Formula	Space group	Case	Theory	Remark	Result
SnIn2Rh2	-	slab cut parallel to the (10-10) plane, film thickness ~8 Å, plane indexed on the ordered lattice	DFT (PBEsol)	-	lattice parameter along the a axis 4.438 Å; cell length b 5.524 Å; mean nearest-neighbour distance 2.642 Å; vertical distance between the top and bottom atoms 6.358 Å
CdGeO3	C2/c	(001) surface, 5.3 Å film	r2SCAN meta-GGA	-	surface energy 0.87 J m⁻²
(10-11) trigonal Zr3Hf2N4 surface	P-3m1	5.4-Å-thick slab	DFT (PBEsol)	-	surface energy 2.34 J m⁻²
rhombohedral Sn3Au2Pd	R-3c	Ag substitutional on Pd, sublattice concentration 1/4	WC	-	density of states N(E) averaged over approximately EF ± 0.4 eV 0.360 states/eV per atom
Zr3IrN	Cmcm	Hf substituting for Zr (15-fold site), 1 in 18	r2SCAN+SOC	doubtful: it includes the strain energy of another functional's geometry	substitution energy -0.07 eV
LuNiAl2	Cmcm	(001) surface, 13.5 Å film	HSE06 hybrid DFT	doubtful: it includes the strain energy of another functional's geometry	surface energy 1.97 J m⁻²
rhombohedral AlInO3	R3	neutral Al vacancy (site 1 of 2), 40-atom simulation cell, with respect to the elemental phases	PET-OMat-S+D3(BJ) (machine-learned potential)	-	energy of formation 12.20 eV
Rb2KAs	P63/mmc	neutral H interstitial, 32-atom cell	r2SCAN meta-GGA	-	computed largest spacing between adjacent energy levels near the Fermi level 0.582 eV; computed gap between the highest occupied and lowest unoccupied levels 0.000 eV
CaTiF6	R-3	neutral Ca vacancy, 32-atom cell, from the pure elements	SevenNet-0 (machine-learned potential)	-	energy of formation 12.45 eV
(001) tetragonal Ni4HfP2 surface	P42/mnm	8.8-Å-thick slab	HSE06 hybrid DFT	-	work function Φ 4.58 eV
trigonal Cu2Ni3Co	P3m1	-	r2SCAN+rVV10	-	net spin moment 0.64 μB/atom
monoclinic Ga3Y7N2	P2/m	Al substitutional on Ga (16-fold site), sublattice concentration 1/6	HSE06 hybrid DFT	-	density of states N(E) averaged over approximately EF ± 0.4 eV 0.316 states/eV per atom